When the (10-10) surface of Zr2MoB6 (P6/mmm) (4.6 Å film) is calculated with r2SCAN, the average nearest-neighbour interatomic distance is 1.949 Å, the slab thickness between the outermost nuclei is 3.123 Å and the shortest interatomic distance d_min is 1.642 Å.

We ran r2SCAN on neutral Pt_Fe in MnFe2PtNi12 (I4/mmm) (32-atom simulation cell) and found that its density of states within about 0.4 eV of the Fermi energy is 0.779 states/eV per atom, its electron spin polarization in an energy window around EF is -60.06 %, its total spin moment per cell is 35.03 μ_B and its max. atomic spin moment ms is 3.766 μ_B.